Computed values

[PBEsol] In6As3Sb2P (space group #157) (remark: doubtful): elastic Debye temperature θD = 213.1 K
[SevenNet-0 (machine-learned potential)] YFeNi2Pt2 (space group #38): elastic Debye temperature θD = 270.4 K
[SevenNet-0 (machine-learned potential)] Sr5Sb2PO12 (space group #2): elastic Debye temperature θD = 421.0 K
[GFN1-xTB (tight binding)] Sn2CSi9 (space group #143): elastic Debye temperature θD = 437.0 K
[PET-OMAD-S (machine-learned potential)] ordered AlP0.8As0.2 (space group #44): elastic Debye temperature θD = 473.7 K
[rigid-ion Morse (force field)] SnGe2O6 (space group #5): elastic Debye temperature θD = 239.6 K
[PET-MAD-S 1.6 (machine-learned potential)] Na4Br3F (space group #221): elastic Debye temperature θD = 248.4 K
[SevenNet-0 (machine-learned potential)] SnGeSi4O12 (space group #5): elastic Debye temperature θD = 407.0 K